With DFT (r2SCAN), we obtain for the (100) surface plane of Fe2CoPdNi2 intermetallic [C2/m, monoclinic] (3.8 Å thick) a net magnetic moment of 1.78 μB/atom.
Calculations on the (100) surface plane of MnAl3 intermetallic [P42/mnm, tetragonal] (15.5 Å thick) with DFT (PBEsol) yield a net magnetic moment of 0.23 μB/atom.
Calculations on the (001) surface plane of Mn6Co5Ni intermetallic [Immm, orthorhombic] (18.0 Å thick) with HISS (remark: doubtful: the cells may be in different spin or electronic states, so their differences needn't come from the stated change) yield a net magnetic moment of 2.66 μB/atom.
Calculations on the (001) surface of Ni2Cu [C2/c] (4.0 Å film) with HSEsol (remark: doubtful: the cells may be in different spin or electronic states, so their differences needn't come from the stated change) yield a net magnetic moment of 0.66 μB/atom.
With DFT (PBEsol), we obtain for the (001) surface of CrBr2 [P42/mnm] (9.4 Å film) a net magnetic moment of 1.33 μB/atom.
With DFT (PBEsol), we obtain for FeCo6Pd intermetallic [P3m1, trigonal] a net magnetic moment of 1.55 μB/atom.
Calculations on a (100) film of Fe2Pd8Ag intermetallic (with a thickness of about 13 Å, orientation given in the ordered crystal's own axes) with OFR2 yield a net magnetic moment of 0.82 μB/atom.
With DFT (LDA), we obtain for MnNi2 intermetallic [I41/amd, tetragonal] a net magnetic moment of 1.34 μB/atom.
With DFT (r2SCAN), we obtain for the (311) surface plane of Cu3Au-type Pt3Mn (7.0 Å thick) a net magnetic moment of 1.19 μB/atom.
Calculations on tantalum vanadium germanide (TaVGe) [P-62m, hexagonal] with DFT (LDA) yield a net magnetic moment of 0.27 μB/atom.
With DFT (PBEsol), we obtain for the (0001) surface of Mn2Ga2Sn [P-3m1] (9.9 Å film) a net magnetic moment of 1.00 μB/atom.
Calculations on SrRuIrO6 [P312] with BEEF-vdW yield a net magnetic moment of 0.11 μB/atom.
With MGGAC, we obtain for a (110) film of MgMnRhPt intermetallic (film thickness ~9 Å) a net magnetic moment of 1.21 μB/atom.
Calculations on a (10-10) film of Y6MnSn2 intermetallic (ca. 14 Å thick, in the ordered crystal's own setting, outermost Sn sites occupied by Pb) with HSE12 yield a net magnetic moment of 0.01 μB/atom.
With HISS, we obtain for CoNiCu2 intermetallic [R-3m, rhombohedral] (remark: doubtful: the cells may be in different spin or electronic states, so their differences needn't come from the stated change) a net magnetic moment of 0.70 μB/atom.
With DFT (r2SCAN), we obtain for the (100) surface plane of Ir2Co intermetallic [C2/m, monoclinic] (9.3 Å thick) a net magnetic moment of 1.03 μB/atom.
Calculations on the (11-20) surface plane of IrRhCoCu intermetallic [P3m1, trigonal] (6.6 Å thick) with hybrid DFT (HSE06) yield a net magnetic moment of 0.87 μB/atom.
With hybrid DFT (HSE06), we obtain for a (10-10) film of FePt2 intermetallic (t ≈ 13 Å, outermost Fe atoms replaced with Cr) a net magnetic moment of 1.41 μB/atom.
With DFT (PBEsol), we obtain for lutetium manganese germanide (LuMn2Ge2) [I4/mmm, tetragonal] a net magnetic moment of 0.76 μB/atom.
Calculations on the (100) surface plane of dysprosium copper silicide (DyCu2Si2) [I4/mmm, tetragonal] (5.9 Å thick) with DFT (PBEsol) yield a net magnetic moment of 0.95 μB/atom.
With hybrid DFT (HSE06), we obtain for the (001) surface of NaCuF3 [Pnma] (8.1 Å film) (remark: doubtful: two programs disagree under PBEsol) a net magnetic moment of 0.20 μB/atom.
Calculations on a sheet of U4O8Br3Cl with hybrid DFT (HSE06) yield a net magnetic moment of 0.25 μB/atom.
Calculations on the (110) surface of Co2Ni3 [I4/mmm] (3.4 Å film) with WC yield a net magnetic moment of 1.17 μB/atom.
Calculations on sodium terbium selenide (NaTbSe2) [R-3m, rhombohedral] with DFT (PBEsol) yield a net magnetic moment of 1.50 μB/atom.
With optB86b-vdW, we obtain for the (100) surface of HfZrCoSi2 [I-4m2] (7.6 Å film) a net magnetic moment of 0.01 μB/atom.
Calculations on a (100) film of ZrAu2 intermetallic (t ≈ 7 Å, outermost Au atoms replaced with Cu) with BLYP yield a net magnetic moment of 0.00 μB/atom.
With r2SCAN+rVV10, we obtain for Fe3Pt4In intermetallic [Pmmm, orthorhombic] a net magnetic moment of 1.32 μB/atom.
With DFT (PBEsol), we obtain for MnCo8 intermetallic [I4/mmm, tetragonal] a net magnetic moment of 1.71 μB/atom.
With vdW-DF, we obtain for cesium rubidium chromium fluoride (CsRb2CrF6) [Fm-3m, cubic] a net magnetic moment of 0.30 μB/atom.
With DFT (PBEsol), we obtain for the (110) surface plane of RuIr4Co3 intermetallic [P4/mmm, tetragonal] (9.3 Å thick) (remark: doubtful) a net magnetic moment of 0.29 μB/atom.
Calculations on MnK2Cl4Br2 [I4/mmm, tetragonal] with hybrid DFT (HSE06) yield a net magnetic moment of 0.33 μB/atom.
Calculations on the (101) surface plane of U2N2Te [I4/mmm, tetragonal] (7.3 Å thick) with DFT (LDA) yield a net magnetic moment of 0.80 μB/atom.